Simulation summary

the B1 TaC (001)–FCC Ir (111) contact (listed from the bottom up, matched at 10:15 surface cells, strained by up to 1.9%, each crystal's close-packed rows turned from the last one's by 4°) was studied in PBEsol + Landauer transport (remark: the same calculation in r2SCAN missed its lab check on sharp joins of pure metals; an idealized interface), where its area-normalized resistance equals 1.56 fΩ m², its mean electron reflection probability 1 − ⟨T⟩, incident from the bottom TaC lead equals 54.8 %, its mean electron reflection probability for incidence from the upper Ir equals 77.5 % and its area-normalised Landauer conductance, G/A equals 0.4244 ×10¹⁵ S/m².

A sulfur-for-oxygen substitution (S_O) in monoclinic hafnium oxide (No. 14) (on the O site with 3 Hf neighbours at a mean 2.08 Å, net spin 0 μB at charge +6 and 1 μB at charge +5, in a metastable form at charge +6) was studied in DD-r2SCAN (remark: it has rearranged away from the named sites; the same atoms are lower as another defect; one charge is never the lowest (negative U); an unsure charge correction; other motions may carry the capture; one vibration describes it poorly; such barriers missed their lab check, and real ones can be far lower), where its Marcus barrier for conduction-band electron capture by the +6 charge state equals 0.67 eV.

gaseous S(O)H (name: hydridooxosulfur) was studied in r2SCAN-D4//ωB97X-D3(BJ) (remark: not checked against measurements), where its vertical ionization potential equals 10.33 eV, its adiabatic ionization potential equals 10.25 eV, its vertical electron affinity EA_v equals 0.94 eV and its negative-ion vertical detachment energy equals 1.16 eV.

A tantalum-for-aluminum substitution (Ta_Al) in alpha-alumina (No. 167) (charge +2, no free-carrier scattering, 1e20 defects/cm³, averaged over directions) was studied in PBEsol (partly with r2SCAN force constants) + T-matrix and Boltzmann transport (remark: the same calculation in r2SCAN missed its lab check on dopants that give free carriers; the defect's scattering is probably a little low; may not be converged in the phonon mesh), where its lattice contribution to the thermal conductivity at 200 K equals 35.5 W/(m K), its lattice contribution to the thermal conductivity at 400 K equals 18.3 W/(m K) and its lattice contribution to the thermal conductivity at 600 K equals 12.9 W/(m K).

Al-substituted SiGe (F-43m, 3.12% Al occupancy on the Ge site, 7.3×10²⁰ cm⁻³) (ordered alloy, periodic array of neutral dopants, at the undoped r2SCAN lattice, no spin-orbit coupling) was studied in HSE06 on r2SCAN geometries (remark: not checked against measurements), where its number of free holes per dopant atom equals 1 and its calculated Eg (undoped host) equals 1.091 eV.

Within DD-r2SCAN, a fluorine–sulfur defect pair (F_i–S_Si) in diamond cubic silicon (in its lowest form at each charge) is found to have a relaxation volume in charge state 0 of 9.6 Å3, a slope of the defect formation energy versus biaxial strain in the (001) plane (tensile positive) for charge state 0 of -75 meV/%, a dE_f/dε for uniaxial stress ∥ [110] (ε > 0 in tension, q = 0, min. over orientations) of -96 meV/% and a maximum ∂E_form/∂ε over orientations, uniaxial tension along [110] with lateral relaxation, charge state 0 of 26 meV/%.

gaseous Ta(iPr)F3 (name: trifluoro(isopropyl)tantalum) was studied in ωB97M-V//ωB97X-D3(BJ) (remark: not checked against measurements), where its AEA (anion rearranges) equals 1.19 eV.

An In atom (bonded to 2 O of the surface) of intact adsorbed InCp on a-InGaZnO4 (6.9 OH/nm²) (coverage 0.86 per nm²) was studied in r2SCAN ΔSCF on r2SCAN+rVV10 geometries (remark: its lab check passed, but had no case like this; one small patch, and a learned potential made the glass; the surface is metastable, as it has a lower form; partly dissociated, with a bond stretched by over 18%; its calibration, in a metal, may not carry over), where its BE(In 3d5/2) relative to E_vac of the surface prior to adsorption (single-line experimental calibration) equals 449.54 eV.